Computed values

r²SCAN run on CoTe (space group P63/mmc) finished: maximum local magnetic moment = 1.53 μB, saturation magnetisation μ_0M_s = 0.00 T, magnitude of the spin polarisation of the Fermi-level density of states = 0.00 %, E(lowest non-FM order) − E(FM) = -10 meV per magnetic atom
r²SCAN run on Rb2CuSbSe4 (space group I-4), (100) surface finished: VBM depth below vacuum = 5.12 eV